Calculated properties

Task: estimate the PBE+D3 result for a neutral Sn monovacancy in stannic oxide (SnO₂) [Pbca] (48-site supercell).
Answer: net spin moment of the cell 4 μB and largest spin moment on one atom 0.665 μB

Q: What does PBE+D3(BJ) give for a two-dimensional crystal of beta-gallium(II) sulfide (N = 3 layers)?
A: The hole mass (harmonic mean over directions) is 5.191 m_e.